Q: What does DFT-r2SCAN give for monoclinic O1 P2 Sc6 (No. 14)?
A: The wavelength of the reflectance dip is 410 nm and the reflectivity at the dip wavelength is 29 %.

Task: estimate the r2SCAN shifted to the HSE06 gap result for AgPdZr2F11 (C2/m).
Answer: index of refraction for c-polarized light (589 nm) 1.54, refractive index along the b axis at 589 nm 1.58 and n(589 nm) for E ⊥ bc 1.62